Simulation summary

Calculations on the β polymorph of Ga2O3 (C2/m) with 6.3×10²⁰ vanadium atoms per cm³ in place of 1.67% of its gallium atoms (r2SCAN cell dimensions of the dopant-free crystal, periodic neutral dopants on 6-coordinate sites with O ligands, spin-orbit effects excluded) with DFT (r2SCAN) (remark: not checked against measurements) yield a mean energy of the lowest majority-spin V d level in the conduction band (above the valence band edge) of 3.44 eV, a bottom of the lowest majority-spin V d level in the conduction band (above the valence band edge) of 3.42 eV, a top of the lowest majority-spin V d level in the conduction band (above the valence band edge) of 3.48 eV, a filling of the lowest majority-spin V d level in the conduction band of 0.0 % and a share on V of the lowest majority-spin V d level in the conduction band of 81 %.